{"formula": "rhombohedral Sc4Rh2NiGa", "sg": "R-3m, rhombohedral", "xc": "DFT (r2SCAN)", "formation energy [eV per atom]": -0.8}
{"formula": "monoclinic ordered MoS0.5SeTe0.5", "sg": "Cm, monoclinic", "case": "two-dimensional structure, 1L", "xc": "DFT (LDA)", "remark": "doubtful: it includes the strain energy of another functional's geometry", "formation energy [eV per atom]": -0.6}
{"formula": "orthorhombic PbN3Br", "sg": "Pnma, orthorhombic", "xc": "hybrid DFT (HSE06)", "formation energy [eV per atom]": 0.1}
{"formula": "triclinic HgAlGaTe2Se2", "sg": "P1, triclinic", "xc": "PET-OMAD-S (machine-learned potential)", "formation energy [eV per atom]": -0.4}